Computed values

With r2SCAN meta-GGA, we obtain for Ag3SnTe3(001) in #14 a surface energy of 0.2 J/m^2.
Calculations on NaBa3O(011) in #38 with r2SCAN meta-GGA yield a surface energy of 0.2 J/m^2.
With r2SCAN meta-GGA, we obtain for the (310) surface of Sm2MgSe4 in Fd-3m a surface energy of 0.6 J/m^2.
With r2SCAN meta-GGA, we obtain for YThCo4B4(116) in #123 (treated as non-magnetic) a surface energy of 2.3 J/m^2.
With r2SCAN meta-GGA, we obtain for the (010) surface of Zr3S4 in Cmmm a surface energy of 0.6 J/m^2.
With r2SCAN meta-GGA, we obtain for the (211) surface of PtZnGe in F-43m a surface energy of 1.1 J/m^2.
With r2SCAN meta-GGA, we obtain for the (001) surface of orthorhombic LaScO3 in Pnma a surface energy of 1.3 J/m^2.
With r2SCAN meta-GGA, we obtain for Pr5As4S(310) in #87 a surface energy of 0.7 J/m^2.